Calculations on the clean (2×2) adatom-reconstructed Si(111) surface, with rest atoms, after uptake of 1.3 Cl atoms/nm² (1.53 nm² cell) with r2SCAN+rVV10 yield a mean Bader charge before the modification (surface Si bonded to 1 Cl of the added atoms) of 0.35 e, a mean Bader charge after the modification (surface Si bonded to 1 Cl of the added atoms) of 0.63 e, a mean length of the intact back bonds to Si before the modification (surface Si bonded to 1 Cl of the added atoms) of 2.354 Å and a mean length of the intact back bonds to Si after the modification (surface Si bonded to 1 Cl of the added atoms) of 2.335 Å.
Calculations on tetragonal SrTiO₃(001) (TiO₂ termination), clean at the outset, after O→F exchange of 7.4 O per nm² with 2 F per O removed (1.21 nm² cell) with r2SCAN+rVV10 (remark: a rebuilt layer, which a real surface needn't reach; the slab may be too thin) yield a mean Bader charge before the modification (lifted surface Sr bonded to 5 F of the added atoms) of 1.62 e, a mean Bader charge after the modification (lifted surface Sr bonded to 5 F of the added atoms) of 1.75 e, a mean length of the intact back bonds to O before the modification (lifted surface Sr bonded to 5 F of the added atoms) of 2.662 Å and a mean length of the intact back bonds to O after the modification (lifted surface Sr bonded to 5 F of the added atoms) of 3.142 Å.
Calculations on a rearranged form of bare β-Si3N4(0001), after adsorbing 18.7 H per nm² (1.50 nm² cell) with r2SCAN+rVV10 (remark: a rebuilt layer, which a real surface needn't reach) yield a mean Bader charge before the modification (surface N bonded to 1 H of the added atoms) of -2.33 e, a mean Bader charge after the modification (surface N bonded to 1 H of the added atoms) of -2.01 e, a mean length of the intact back bonds to Si before the modification (surface N bonded to 1 H of the added atoms) of 1.726 Å and a mean length of the intact back bonds to Si after the modification (surface N bonded to 1 H of the added atoms) of 1.715 Å.
Calculations on fluorinated hexagonal La₂O₃(0001) with F in a reconstructed form, loaded with 6.7 HF molecules per nm² (1.20 nm² cell) with r2SCAN+rVV10 (remark: a rebuilt layer, which a real surface needn't reach) yield a mean Bader charge before the modification (surface O bonded to 1 H of the added atoms) of -1.37 e, a mean Bader charge after the modification (surface O bonded to 1 H of the added atoms) of -1.33 e, a mean length of the intact back bonds to La before the modification (surface O bonded to 1 H of the added atoms) of 2.379 Å and a mean length of the intact back bonds to La after the modification (surface O bonded to 1 H of the added atoms) of 2.465 Å.
With r2SCAN+rVV10, we obtain for initially clean α-Al₂O₃(11̄02) after 1:2 replacement of oxygen by chlorine (0.8 O nm⁻² replaced) (1.22 nm² cell) a mean Bader charge before the modification (surface Al bonded to 1 Cl of the added atoms) of 2.58 e, a mean Bader charge after the modification (surface Al bonded to 1 Cl of the added atoms) of 2.57 e, a mean length of the intact back bonds to O before the modification (surface Al bonded to 1 Cl of the added atoms) of 1.880 Å and a mean length of the intact back bonds to O after the modification (surface Al bonded to 1 Cl of the added atoms) of 1.913 Å.
With r2SCAN+rVV10, we obtain for diamond(100)-(2×1), with one H on each dimer atom, after adsorbing 1.0 O per nm² (1.01 nm² cell) (remark: a rebuilt layer, which a real surface needn't reach) a mean Bader charge before the modification (surface C bonded to 1 O of the added atoms) of 0.01 e, a mean Bader charge after the modification (surface C bonded to 1 O of the added atoms) of 0.52 e, a mean length of the intact back bonds to C before the modification (surface C bonded to 1 O of the added atoms) of 1.538 Å and a mean length of the intact back bonds to C after the modification (surface C bonded to 1 O of the added atoms) of 1.532 Å.